{"formula": "hydroxylated monoclinic ZrO2(-111), with 4.5 bridging OH per nm²", "case": "ethanol adsorbed, 1.33 nm² cell", "xc": "transition-state theory on HSE06-D3(BJ)//r²SCAN+rVV10", "remark": "not checked against measurements; includes a rearrangement of the surface", "Arrhenius Ea for molecular desorption at 250 °C [eV]": 1.37, "log10 k_des (k_des in s⁻¹) for desorption of the intact molecule at 150 °C": 0.8, "log10 k_des (k_des in s⁻¹) for desorption of the intact molecule at 250 °C": 4.0, "log10 k_des (k_des in s⁻¹) for desorption of the intact molecule at 350 °C": 6.1, "log10 k_des (k_des in s⁻¹) for desorption of the intact molecule at 450 °C": 7.6}
{"formula": "an interstitial O2 molecule in amorphous In-Ga-Zn oxide (In:Ga:Zn = 1:3:6)", "case": "at a site beside a void where it rests at charge 0 as a triplet O2 molecule, with O bonded to no metal, and O bonded to no metal", "xc": "HSE06 (relaxed in HSE06)", "remark": "a learned potential made the glass; not checked against measurements, and a related check on crystals missed; one site in one model", "effective U parameter (correlation energy) [eV]": -0.15}
{"formula": "a-HfO2 (6.7 OH/nm²)", "case": "surface O atom (bonded to O and 3 Hf; 4.6 Å below the adsorbate-free surface's top heavy atom; one of 2 alike) beside reacted XeF2 (split into Xe (with no bond to the surface) and 2 × F (on Hf)), coverage 0.84 × 10¹⁴ cm⁻²", "xc": "r²SCAN+rVV10", "remark": "one small patch, and a learned potential made the glass; other products may be lower", "O–O bond length [Å]": 1.46, "minimum bond distance r_min(O–Hf) [Å]": 2.26, "longest O–Hf bond [Å]": 2.47}
{"formula": "NiSi2", "sg": "Fm-3m", "case": "P migration by the vacancy mechanism, path: the lowest for long-range travel, on Si's site, paired with a vacancy of Si", "xc": "RPBE", "remark": "not checked against measurements", "migration barrier [eV]": 1.27, "volume of migration, defined as +∂Em/∂p [Å3]": 2.5, "biaxial strain sensitivity of the activation energy for migration, (001) plane, tension positive, signed minimum over orientations [meV/%]": -41, "biaxial strain sensitivity of the activation energy for migration, (001) plane, tension positive, signed maximum over orientations [meV/%]": 15, "minimum strain derivative of the migration barrier over orientations, uniaxial stress along [100] (tensile strain positive) [meV/%]": -20, "(∂Em/∂ε)_max over orientations, uniaxial stress along [100], tension positive [meV/%]": 13}
{"formula": "the aqueous cleavage of the Si-O bond of Si(OH)2F-OSi(OH)3 (a cluster model of SiO2) by NH3", "case": "3 further explicit waters, etchant at 1 mol/L, associative path", "xc": "ωB97M-V/C-PCM//B3LYP-D4", "remark": "this method missed its lab check", "maximum Gibbs energy rise from the reactants or any minimum to a later transition state at 25 °C [kJ/mol]": 90.5, "log10(k_Eyring/s⁻¹) per bond at 25 °C with 1 mol/L etchant": -3.1}
{"formula": "Li5Sn2", "sg": "R-3m", "case": "r2SCAN structure", "xc": "r²SCAN + SOC + Boltzmann transport with a constant mean free path", "remark": "the same calculation in r2SCAN missed its lab check", "apparent carrier density 1/(e·abs(⟨RH⟩)) at 295 K [×10²² cm⁻³]": 2.17, "Hall mobility per nanometre of carrier mean free path (T = 295 K) [cm2/V·s]": 1.14}
{"formula": "aluminum substituted for silicon at the (011) twin boundary in MnP-structured NiSi", "case": "solute concentration per unit boundary area: 1.51 nm⁻²", "xc": "r²SCAN + Landauer transport", "remark": "this method missed its lab check on pure metals' clean boundaries; the solute hardly binds there; the solute's site lies off the boundary plane; may not be converged", "change in specific resistance relative to the clean grain boundary [fΩ m²]": 0.23, "specific resistance [fΩ m²]": 2.07, "average probability of electron reflection [%]": 53.8, "Landauer G/A [×10¹⁵ S/m²]": 0.2598}
{"formula": "TiBr4* + AlH3* → AlH3Br* + TiBr3* on Al3Ti(110) (Al termination)", "xc": "harmonic transition-state theory on r²SCAN+rVV10//rev-vdW-DF2", "remark": "the same calculation in rev-vdW-DF2 missed its lab check on barriers; may include the slab's own magnetism; the program warned about an electronic state", "log10 of the site-normalized forward rate constant in s⁻¹ at unit coverages, 200 °C": 7.3, "log10 of the site-normalized forward rate constant in s⁻¹ at unit coverages, 300 °C": 8.2, "log10 of the site-normalized forward rate constant in s⁻¹ at unit coverages, 400 °C": 8.8, "log10 of the reverse rate constant in s⁻¹ at 300 °C, per site at unit coverages": 7.5}
{"formula": "dissociative electron attachment to gas-phase GaO2 yielding O⁻ and GaO", "xc": "PBE0-D3(BJ)//ωB97X-D3(BJ)", "remark": "not checked against measurements", "thermochemical threshold at 0 K [eV]": 1.66}
{"formula": "reaction WSF3(g) + e⁻ → WF3⁺(g) + S⁻(g) + e⁻", "xc": "r²SCAN-D4//ωB97X-D3(BJ)", "remark": "not checked against measurements; a ground state's spin is unsure", "thermochemical threshold at 0 K [eV]": 11.42}
{"formula": "freestanding (110)-oriented rutile SnO2 (P42/mnm) film 4 cation layers thick", "case": "εxx = εyy = -2%, clean slab", "xc": "r²SCAN on r²SCAN+rVV10 geometries", "remark": "not checked against measurements", "surface formation energy (mean of both faces, relative to the equally strained crystal) [J/m2]": 1.28, "energy relative to the bulk rutile (P42/mnm) phase without strain [meV per cation]": 476.4, "energy of the equally strained crystal that it was cut from relative to the bulk rutile (P42/mnm) phase without strain [meV per cation]": 62.9, "magnitude of the vacuum potential step across the slab [eV]": 0.01}
{"formula": "wurtzite AlN with In on 25% of the cation sites, with the dopants confined to every second basal plane", "case": "stress-free, Al36In12N48 cell", "xc": "r²SCAN+rVV10", "average Bader charge of Al [e]": 2.49, "average Bader charge of In [e]": 1.55, "average Bader charge of N [e]": -2.26}
{"formula": "argon–lanthanum neutral-atom pair in isolation", "case": "lowest electronic state identified", "xc": "scalar-relativistic r²SCAN", "HOMO energy at 0.25 Å [eV]": -4.95, "HOMO energy at 0.3 Å [eV]": -4.46, "HOMO energy at 0.35 Å [eV]": -4.05, "HOMO energy at 0.4 Å [eV]": -3.96, "HOMO energy at 0.45 Å [eV]": -1.44, "HOMO energy at 0.5 Å [eV]": -3.01}
{"formula": "fluorinated α-Al2O3(0001), θ(F) = 15.3 nm⁻²", "case": "reaction Al(C2H5)2* + F* + C2H6(g) → Al(C2H5)3* + HF(g) at a top Al atom (originally bonded to 3 O and 3 F), 1.37 nm^2 surface supercell", "xc": "RPBE//r²SCAN+rVV10", "remark": "not checked against measurements", "ΔE of ligand uptake [eV]": 1.83}
{"formula": "isolated Ir atom on Ru(0001) precovered with 1 ML of fcc-site H", "xc": "r²SCAN+rVV10", "remark": "the adatom is metastable, as it's lower once it enters or rearranges the surface", "adatom–H bond length (shortest) at the most stable site [Å]": 1.67, "vertical distance above the outermost atom of the clean surface, at the minimum-energy site [Å]": 1.12, "Bader charge at the most stable site [e]": -0.09, "magnitude of the adatom's Hirshfeld magnetic moment (spin only) at the lowest-energy site [Bohr magnetons]": 0.00}
{"formula": "H interstitial in amorphous In-Ga-Zn-O (In:Ga:Zn = 5:1:3)", "case": "168-atom cell, configuration 6, Fermi energy at the conduction band edge, ½H2 reference", "xc": "HISS", "remark": "a learned potential made the glass; not checked against measurements", "lowest defect formation energy over all sites, charge state +1 [eV]": -1.05, "energy of formation at the most favourable site (charge -1, only the hydride included at -1) [eV]": 0.71, "defect formation energy at the lowest-energy site (q = -1, OH beside two trapped electrons) [eV]": -0.03}
{"formula": "loss of one H atom from adsorbed CH3NH2 to the Al/Co-terminated CoAl(110) surface, leaving CH3NH* and H*", "xc": "rev-vdW-DF2", "dTS(N-H), breaking bond [Å]": 1.38, "imaginary frequency of the transition state (magnitude, rigid slab) [1/cm]": 1046, "q_Bader(ads) at the TS [e]": -0.38, "zero-point energy contribution to the forward activation barrier [eV]": -0.19}
{"formula": "W", "sg": "Im-3m", "case": "randomly placed interstitial N atoms, 3.0 per 100 lattice sites, atoms at rest, averaged over directions", "xc": "r²SCAN + Kubo-Greenwood on PBEsol geometries", "remark": "not checked against measurements; spin-orbit coupling, which is left out, would probably raise it", "ρ_res [μΩ-cm]": 23.9, "specific residual resistivity of the defects ρ0/c [μΩ cm per % of sites]": 8.0}
{"formula": "transition state of the gas-phase oxidative addition Ir(MeCp) + NH3 → IrH(MeCp)(NH2)", "case": "on the S = 1 surface", "xc": "ωB97X-D3(BJ)", "magnitude of the imaginary vibrational frequency [1/cm]": 1318, "total Hirshfeld charge of the reactant 1 fragment [e]": -0.06, "integrated spin density on the atoms of reactant 1": 1.62}
{"formula": "the gas-phase dissociative ionization e⁻ + FeOCl → FeO + Cl⁺ + 2 e⁻", "xc": "B2GP-PLYP-D3(BJ)//ωB97X-D3(BJ)", "remark": "not checked against measurements; a ground state's spin is unsure", "thermochemical threshold at 0 K [eV]": 17.54}
{"formula": "Si-site As at the symmetric tilt grain boundary with (114) boundary plane and [1-10] tilt axis in C11b WSi2", "case": "one solute per 0.82 nm² of boundary area", "xc": "RPBE", "remark": "not checked against measurements", "Rice-Wang change in cleavage work per impurity atom (negative when embrittling), impurity at its minimum-energy site on either cleaved surface [eV]": -1.36}
{"formula": "gaseous FeBr2", "case": "name: iron dibromide", "xc": "PBE0-D3(BJ)//ωB97X-D3(BJ)", "remark": "not checked against measurements", "vertical ionization potential [eV]": 9.76, "adiabatic IP [eV]": 9.67, "vertical electron affinity [eV]": 2.02, "EA_adiab [eV]": 2.04, "vertical photodetachment energy of the anion [eV]": 2.09}
{"formula": "the gas-phase reaction SeH(vinyl) → Se + C2H4", "xc": "ωB97M-V//PBE0-D3(BJ)", "remark": "not checked against measurements", "ΔH_298K for the reaction [kJ/mol]": 151.7, "ΔG (298 K, 1 bar) [kJ/mol]": 119, "ΔG (500 K, 1 bar) [kJ/mol]": 97, "ΔG (700 K, 1 bar) [kJ/mol]": 76}
{"formula": "gaseous YMe2⁻", "case": "singlet, anion of: dimethylyttrium", "xc": "ωB97X-D3(BJ)", "centre-to-ligand Y–C distance [Å]": 2.372, "angle between two Y–C bonds [deg]": 116}